{"formula": "gas-phase reaction CoCp2 + Si(NH2)4 → Co(NH2)Cp + Si(NH2)3(cyclo[CHCHCHCHCH])", "case": "second reactant: a molecular model of an amino group; surface modeled: silicon nitride", "xc": "ωB97X-D3(BJ)", "Co-N distance (new bond in the first product) [Å]": 1.82, "Co-N Mayer bond order (new bond in the first product)": 1.07, "Hirshfeld charge on the Co in the first product [e]": 0.33, "Si-C distance (new bond in the second product) [Å]": 1.91, "Si-C Mayer bond order (new bond in the second product)": 0.92, "Hirshfeld charge on the Si in the second product [e]": 0.45}